formula  case  functional  remark  enthalpy relative to the separated reactants at 298 K [kJ mol⁻¹]
association complex formed by ZnCl₂ and AlH(CH₃)₂ in the gas phase before they exchange ligands to yield ZnHCl and Al(CH₃)₂Cl  total electron spin 0  r2SCAN-D4//ωB97X-D3(BJ)  not checked against measurements  -101.1
product complex of the gas-phase ligand exchange Al(CH3CH(CH3)O)(CH3)2 + Si2H6 → AlH(CH3)2 + CH3CH(CH3)OSiH2SiH3  total electron spin 0  r2SCAN-D4//ωB97X-D3(BJ)  not checked against measurements  -28.0